Calculated properties

At the r2SCAN+rVV10 level, WNbTa2Se8 (#25) (+4.5% biaxial strain in the (010) plane, other dimensions held) shows a DOS within ~0.4 eV of EF of 0.563 states/eV per atom, a strain energy of 56.36 meV per atom and a mean biaxial stress (tension positive) of 8.438 GPa.